Computed values

* breaking of the In-As bond in a cluster model of InAs, In(OH)₂(H₂O)-AsH₂, on reaction with HBr in the aqueous phase, with 3 extra waters treated explicitly, 1 mol L⁻¹ preassembled etchant, metal first coordinates the incoming group: PBE0-D3(BJ)/SMD//B3LYP-D4 (remark: this method missed its lab check; includes the metal's uptake of water; the metal may hold too few waters) Gibbs energy ΔG of the post-reactive complex relative to the reactants at infinite separation (25 °C) -6.5 kJ mol⁻¹
* NH₃-assisted hydrolysis of the Si–H bond in Si(OH)₃-H in aqueous solution, 3 additional explicit water molecules, 1 M etchant, associative mechanism: LC-ωPBE-D3(BJ)/SMD//B3LYP-D4 (remark: this method missed its lab check) Gibbs energy ΔG of the post-reactive complex relative to the reactants at infinite separation (25 °C) -56.7 kJ mol⁻¹